Calculated properties

rev-vdW-DF2 run on tetragonal CuSnO2 in #99 finished: heat of formation = -0.96 eV atom⁻¹